Computed values

compound, symmetry, case, functional, remark, result
diffusion of the pair of substitutional Si and a vacancy on Ni sites in bulk CsCl-type NiAl, -, -, r2SCAN meta-GGA, "not checked against measurements; the defect's lowest form includes an antisite, and might come apart; a path might leave an antisite behind", migration energy (E_m) 2.51 eV
CoSi2, Fm-3m, Nb migration by the interstitial mechanism, PBEsol on r2SCAN geometries, not checked against measurements, "migration barrier in all three dimensions 2.59 eV; formation energy of the highest transition state for Nb migration, referenced to bulk Nb 2.76 eV"
TiTaN2, I41/amd, "migration of the Sn interstitial, ordered alloy", r2SCAN meta-GGA, not checked against measurements, "migration energy along [100] 1.51 eV; migration barrier in all three dimensions 1.53 eV; formation energy of the highest transition state for Sn migration, referenced to bulk Sn 14.28 eV; relative energy of the true interstitial configuration, referenced to the most stable configuration with the atom on a host site 0.34 eV; activation energy for migration as a true interstitial, with no stop on a host atom's site 1.99 eV"
Ta2C, P-3m1, Ru migration by the interstitial mechanism, PBEsol on r2SCAN geometries, not checked against measurements, "migration energy in the (001) plane 3.08 eV; upper bound on the barrier to 3D long-range migration, E_m 3.66 eV"
zinc-blende InP, F-43m, "Zr migration by the interstitial mechanism, path: the lowest for long-range travel, charge +4", HSE06 hybrid DFT, -, barrier height for migration 2.51 eV
Mo2C, Pbcn, "vacancy-mediated migration of Zr, substituting for Mo, with an Mo vacancy partner, cell setting a < c < b", PBEsol on r2SCAN geometries, not checked against measurements; activation energies built on it missed their lab check, "migration energy in the (010) plane 2.72 eV; upper bound on the barrier to 3D long-range migration, E_m 2.79 eV; peak energy of the highest impurity–vacancy exchange step, measured from the most strongly bound impurity–vacancy pair 1.73 eV"
cubic BN, -, "migration of the Ni interstitial, path: the lowest for long-range travel, charge 0", DFT (PBEsol), not checked against measurements, "barrier height for migration 1.38 eV; migration volume (positive if pressure raises the barrier) 0.1 Å^3; biaxial strain sensitivity of the activation energy for migration, (001) plane, tension positive, signed minimum over orientations -11 meV/%; highest slope of migration energy vs. tensile biaxial strain in the (001) plane among hop orientations 1 meV/%; smallest signed change in migration barrier per unit tensile strain over all orientations, uniaxial stress along [110] -153 meV/%; (∂E_m/∂ε)_max over orientations, uniaxial stress along [110], tension positive 141 meV/%"
Ru, P63/mmc, "vacancy-mediated migration of Sc, on the Ru sublattice, in a pair with one Ru vacancy", r2SCAN meta-GGA, not checked against measurements, "migration barrier in all three dimensions 2.25 eV; peak energy of the highest impurity–vacancy exchange step, measured from the most strongly bound impurity–vacancy pair 0.37 eV; binding energy of the solute–vacancy pair (positive values mean binding) 0.37 eV"
VN, P-6m2, "vacancy-mediated migration of Au, on the N sublattice, in a pair with one N vacancy", r2SCAN meta-GGA, not checked against measurements; an upper bound; activation energies built on it missed their lab check, "migration energy in the (001) plane 3.79 eV; upper bound on the barrier to 3D long-range migration, E_m 3.83 eV; peak energy of the highest impurity–vacancy exchange step, measured from the most strongly bound impurity–vacancy pair 1.65 eV"
Al, Fm-3m, "vacancy-mediated migration of Mo, on the Al sublattice, in a pair with one Al vacancy", PBEsol on r2SCAN geometries, not checked against measurements, "migration barrier in all three dimensions 2.22 eV; peak energy of the highest impurity–vacancy exchange step, measured from the most strongly bound impurity–vacancy pair 2.22 eV; binding energy of the solute–vacancy pair (positive values mean binding) -0.05 eV"
MoSi2, I4/mmm, "K migration by the vacancy mechanism, on Si's site, paired with a vacancy of Si", r2SCAN meta-GGA, not checked against measurements; activation energies built on it missed their lab check, "migration energy in the (001) plane 1.55 eV; upper bound on the barrier to 3D long-range migration, E_m 2.46 eV; peak energy of the highest impurity–vacancy exchange step, measured from the most strongly bound impurity–vacancy pair 0.17 eV"
zinc-blende ZnS, F-43m, "migration of the Ge interstitial, path: the lowest for long-range travel, charge 0", r2SCAN meta-GGA, not checked against measurements, barrier height for migration 0.62 eV